Simulation summary

* Bi2AlN3 (P-3m1), at a pressure of 3 GPa: SevenNet-l3i5 (machine-learned potential) lowest zone-center optical phonon frequency (negative if imaginary) -106.6 cm-1
* YAl4N5 (R-3m): SevenNet-0 (machine-learned potential) C44 116.9 GPa, VRH Poisson's ratio 0.340, vL (polycrystal) 8.575 km s⁻¹, polycrystalline transverse sound velocity 4.218 km s⁻¹, Debye characteristic temperature from elastic data 660.0 K
* GeSi3O8 (C2): PBE0 theoretical Eg (direct) 7.335 eV
* Tl2BiSbTe4 (C2/m): PET-OMat-S (machine-learned potential) heat of formation -0.3 eV per atom